We ran DFT-r2SCAN on LaPS [Pnma, #62] (300 K) and found that its wavenumber below which vibrational modes carry 50% of the heat current is 58 1/cm and its wavenumber below which vibrational modes carry 90% of the heat current is 139 1/cm.